DFT results

Q: What does DFT-r2SCAN give for Co at the Σ3 (111)[1-10] symmetric tilt grain boundary (coherent twin) in fcc Ir (substituting for Ir, 1.3 solute atoms per nm²)?
A: The minimum Co-Ir distance is 2.70 angstrom, the q_Bader(Co solute) is 0.60 e, the change in grain boundary normal expansion with respect to the clean boundary is -0.02 angstrom and the μ(Co solute) is 2.04 Bohr magnetons.